Computed values

1. one Fe atom on suspended single-layer 1H-WS2 with one O substituting for S on the upper side: rev-vdW-DF2 on r2SCAN+rVV10 geometries (remark: not checked against measurements; assumes that the spin changes freely) top-to-bottom penetration barrier (E_b) from the as-landed adsorbed state 2.77 eV, permeation barrier through the sheet from the lower side, relative to the adsorption site where the atom lands 3.25 eV
2. one Mo atom on defect-free freestanding single-layer InSe: RPBE on r2SCAN+rVV10 geometries (remark: not checked against measurements; the top is a crossing of two electronic states; a trap on the path costs more to leave; the highest hop lies on one face, not in the crossing; assumes that the spin changes freely) cross-layer diffusion barrier starting at the landing site 0.25 eV